Computed values

- orthorhombic Ag2RbCl3 [Immm, orthorhombic]: GAM directionally averaged hole effective mass (harmonic mean) 1.322 m_0
- CaBi2 [Cmcm]: HSE06 hybrid DFT computed energy gap 0.00 eV; vs experiment: band gap = 0 eV (a metal, no gap)
- Ag8CuNi [Cmmm], -3% biaxial strain in the (001) plane: r2SCAN meta-GGA density of states within about 0.2 eV of the Fermi energy 0.325 states/eV per atom, average in-plane stress (tensile positive) -4.388 GPa
- TiSnS4 [Cm]: DFT-LDA mean atomic volume 19.8 A^3/atom
- Pb2ZnS3 [Cmcm]: PET-MAD-S 1.6 (machine-learned potential) mean atomic volume 23.7 A^3/atom
- tetragonal Pt2ZrSr [P4/mmm, tetragonal]: DFT (PBEsol) Θ_D (elastic) 223.0 K
- cubic GaIrHfMg [F-43m, cubic]: r²SCAN+rVV10 mean atomic volume 16.0 A^3/atom
- triclinic ZnCu2GeTe2Se2 [P1, triclinic]: DFT (PBEsol) mean atomic volume 23.9 A^3/atom
- orthorhombic AlO [Imm2, orthorhombic]: r2SCAN meta-GGA lowest zone-centre optic mode frequency (negative when imaginary) 172.7 cm-1
- Ca2TiGeO6 [Fm-3m]: DFT-LDA lowest zone-centre optic mode frequency (negative when imaginary) -215.0 cm-1
- tetragonal PdCl4 [I41md, tetragonal]: PET-MAD-S 1.6 (machine-learned potential) mean atomic volume 22.7 A^3/atom
- tetragonal Pb2HgMgP4 [I-4, tetragonal]: r²SCANh computed lowest direct bandgap 0.313 eV
- hexagonal Al2FeSi [P63/mmc, hexagonal]: DFT-LDA computed energy gap 0.00 eV
- tetragonal KBTiO4 [I-4, tetragonal]: DD-r²SCANH computed energy gap 7.49 eV
- orthorhombic Zn2SrO3 [Immm, orthorhombic]: HLE17 electron effective mass m* 0.33 m_0
- cubic Au3AsSe4 [P-43m, cubic]: SevenNet-0 (machine-learned potential) mean atomic volume 26.8 A^3/atom
- monoclinic CH2As4 [Pm, monoclinic]: HSE06+D3(BJ) lowest zone-centre optic mode frequency (negative when imaginary) -64.35 cm-1
- orthorhombic Rh2Y2Sb [Immm, orthorhombic]: r2SCAN meta-GGA density of states within about 0.2 eV of the Fermi energy 0.399 states/eV per atom, isotropically averaged Drude plasma energy 3.638 eV, bulk resistivity × MFP, directional mean 20.40 10⁻¹⁶ Ω m²
- tetragonal ZnNi2Ge [P4/mmm, tetragonal]: N12 density of states within about 0.2 eV of the Fermi energy 0.420 states/eV per atom, average Fermi velocity 6.110 10⁵ m/s
- rhombohedral ZnRh3Ca2 [R-3m, rhombohedral]: PET-MAD-S 1.6 (machine-learned potential) (remark: without LO-TO splitting) ω_max(Γ) 258 cm-1
- cubic TaRbF6 [Fm-3m, cubic]: DFT (PBEsol) (remark: doubtful) electron effective mass m* 7.60 m_0
- rhombohedral SrGeF [R-3m, rhombohedral]: SOGGA11 (remark: doubtful: it relaxed to a cell whose proportions differ from the given one's by over 8%) G_H 24.11 GPa, Young's modulus (Voigt–Reuss–Hill average) 58.57 GPa, ν_VRH 0.215, aggregate compressional wave velocity V_P 3.994 km s⁻¹, v_t (polycrystal) 2.408 km s⁻¹
- tetragonal GaAl2Ni2V [I4/mmm, tetragonal]: DFT (PBEsol) mean atomic volume 12.4 A^3/atom
- monoclinic Ba2N2F [C2/c, monoclinic], (001) in-plane biaxial strain of +2%: r2SCAN meta-GGA lowest zone-centre optic mode frequency (negative when imaginary) 57.88 cm-1
- trigonal TiTlCsF6 [P312, trigonal], at the lattice parameters of CsTlZrF6: HSE06+BSE exciton binding energy (lowest direct state) 2.966 eV, optical gap (lowest bright exciton) 3.238 eV, refractive index n at 589 nm with electron-hole interaction 1.692
- K2NaSb [F-43m]: PBEsol on HSE06 bands + SOC directionally averaged electron mobility at 300 K 312.9 cm²/(V s)
- ScY2AlN4 [P2/m]: TPSSh computed lowest direct bandgap 0.909 eV
- B2 RuSc [Pm-3m, cubic]: DFT (PBEsol) K_0 157 GPa
- orthorhombic MoTi2 [Cmcm, orthorhombic]: HSEsol+SOC computed energy gap 0.00 eV
- tetragonal Ru2Sc3Mg [P4/mmm, tetragonal]: revTPSS density of states within about 0.2 eV of the Fermi energy 0.606 states/eV per atom
- cubic ZnPtScMg [F-43m, cubic]: r2SCAN meta-GGA room-temperature resistivity 15.3 μΩ-cm
- CsAsN2 [Fd-3m]: N12-SX (remark: doubtful) directionally averaged hole effective mass (harmonic mean) 1.023 m_0